First-principles data

AM05 predicts that hexagonal NaBeP (P6̄m2, No. 187) has a V/N of 17.4 Å3/atom.
PBEsol gives trigonal Sc₃GaAl₂N₆ (P3̄m1, No. 164) a Θ_D (elastic) of 832.1 K.
BEEF-vdW predicts that monoclinic Sc₆BiAs₂Se₃ (C2/m, No. 12) has a calculated VBM–CBM gap of 0.00 eV.
BEEF-vdW predicts that InB2AsSb2 (P3m1) has a DOS near E_F (about ±0.2 eV) of 0.327 states/eV per atom, a Hill shear modulus of 12.10 GPa, an isotropic Young's modulus in the Voigt–Reuss–Hill (VRH) scheme of 32.73 GPa, an elastic stiffness constant C11 of 122.3 GPa, an elastic stiffness constant C12 of 30.24 GPa and an elastic stiffness constant C13 of 20.32 GPa.
HSE06 gives K2Li2HfTe4 (C222) a calculated VBM–CBM gap of 2.44 eV.
HSE06 gives orthorhombic NbVB₂ (Pmc2₁, No. 26) a heat of formation of -0.91 eV atom⁻¹.
MACE-MPA-0+D3(BJ) (machine-learned potential) predicts that H2HgNCl (Pmma) (+1% uniaxial strain along [010], other dimensions held) (remark: without LO-TO splitting) has a highest-frequency Γ mode without LO–TO splitting of 3230 1/cm.
r2SCAN gives tetragonal Hf₂RhZn (P4/mmm, No. 123) a DOS near E_F (about ±0.2 eV) of 0.545 states/eV per atom and an average Fermi velocity of 4.526 10⁵ m/s.
PBEsol predicts that tetragonal KAgC₂ (P4/mmm, No. 123) ((110) in-plane biaxial strain of -2.25%) has a wavenumber of the lowest-lying optical phonon at the Brillouin zone centre (negative if imaginary) of 63.80 1/cm.
WC predicts that Bi2O2Se (I4/mmm) (+0.5% uniaxial strain along [001]) has a calculated lowest direct band-gap energy E_dir of 1.425 eV.
PBEsol gives Re3Ag (Cmmm) a DOS near E_F (about ±0.2 eV) of 0.753 states/eV per atom and an average Fermi velocity of 5.507 10⁵ m/s.
PBEsol gives TiCu2Sb (P4/mmm) (remark: without LO-TO splitting) a highest-frequency Γ mode without LO–TO splitting of 293 1/cm.
r²SCAN+D3(BJ) predicts that 3R-MoSSe (R3m, No. 160) ((0001) in-plane biaxial strain of +0.75%) has a V/N of 19.3 Å3/atom.
PET-OMAD-S (machine-learned potential) gives rhombohedral PbHg₄S₄Se (R3m, No. 160) a V/N of 27.5 Å3/atom.
HSE06 predicts that hexagonal Ta₂P₃ (P6̄m2, No. 187) (at the lattice parameters of Mo₂P₃) has a calculated VBM–CBM gap of 0.00 eV.
r2SCAN gives tetragonal CaY₃ (P4/mmm, No. 123) a calculated VBM–CBM gap of 0.00 eV.